r²SCAN predicts that Mn₅Si (space group P4/mmm) (remark: doubtful: it relaxed to a cell whose proportions differ from the given one's by over 8%) has a magnetic moment of 2.9 μ_B/atom. EV93 gives a sheet of MnBr2 (space group P63mc) (2 layers) a magnetic moment of 1.7 μ_B/atom.